Computed values

formula & space group & case & method & remark & substitution energy E_sub [eV] \\
\hline
potassium sodium tantalum oxide KNaTa2O6 & P4/mmm & chlorine substitutional on oxygen (Cl(O)) (4-fold site), 1 out of 24 & SevenNet-0 (machine-learned potential) & - & 3.06 \\
TiSn3S4Se4 & Cm & phosphorus substitutional on sulfur (P(S)) (site 2 of 3), 1 out of 8 & DFT (LDA) & doubtful: it includes the strain energy of another functional's geometry & 1.85 \\
yttrium tantalum niobium oxide Y2TaNbO8 & C2 & hafnium substitutional on yttrium (Hf(Y)) (site 2 of 2), 1 out of 4 & DFT (LDA) & doubtful: it includes the strain energy of another functional's geometry & 1.89 \\
Zr2Si & I4/mcm & As substituting for Si, 1 in 8 & DFT (PBE) & doubtful: it includes the strain energy of another functional's geometry & -0.56 \\